According to r²SCAN, an O atom (bonded to 1 Ga and 2 Zn; 3.95 Å from the defect) at an O vacancy (charge +2; the missing O was bonded to 1 In and 2 Ga; nearest metals In at 2.0 Å, Ga at 2.7 Å, Ga at 3.0 Å, Ga at 3.2 Å and Ga at 3.7 Å) in low-density a-InGaZnO4 (ρ = 4.75 g/cm³) (remark: not checked against measurements; a learned potential made the glass; includes a lasting rearrangement of the glass; without the cell's charged background, about 0.2 eV higher per unit of positive charge; with the core hole its sign may differ) has an initial-state O 1s binding-energy shift (relative to its element's mean in the defect-free film) of -0.28 eV and an initial-state O 1s binding-energy shift (relative to the same atom without the defect) of 0.07 eV.